DFT results

With r2SCAN, we obtain for the mercury aluminum gallium telluride Hg2Al3GaTe8 in C2 a Hg-site bond length averaged over the 4 nearest neighbours of 2.850 angstrom.
With r2SCAN, we obtain for BaHgIn in C2/m a Hg-site bond length averaged over the 4 nearest neighbours of 3.111 angstrom.
Calculations on Hg2Sn2P3Sb in C2 with r2SCAN yield a Hg-site bond length averaged over the 4 nearest neighbours of 2.634 angstrom.
With r2SCAN, we obtain for AgHgInTe3 in Cm a Hg-site bond length averaged over the 4 nearest neighbours of 2.853 angstrom.